{"formula": "diamond(111), with one H on each top C atom", "case": "Si atom (in C3H9Si; bonded to 3 C, and to C of the surface) of the adsorbed product of the step C-H* + SiMe3(NMe2) → C-SiMe3* + HNMe2, coverage 1.14 per nm²", "xc": "r²SCAN+rVV10", "remark": "the product may have lower forms", "bonded Si–C distance [Å]": 1.90, "bond length between adsorbate Si and surface C [Å]": 2.06, "vertical distance above the highest heavy atom of the adsorbate-free surface [Å]": 2.2}